DFT results

1. fluorinated monoclinic HfO2(-111) surface (18.3 F/nm²), W atom (bonded to 6 C) of intact adsorbed W(CO)6, surface coverage 0.76 nm⁻²: r2SCAN+rVV10 (remark: the surface is metastable, as it has a lower form; a bond of the surface opens) shortest W–C bond length 1.99 angstrom, d_max(W–C) 2.07 angstrom, height above the topmost non-hydrogen atom of the adsorbate-free surface 2.7 angstrom